According to r²SCAN, PtAg₃ intermetallic (Cmmm, #65) (on the lattice of CoAg3) has an average DOS within approximately ±0.2 eV of the Fermi level of 0.298 states/eV per atom and an avg. Fermi velocity vF of 10.38 10⁵ m/s.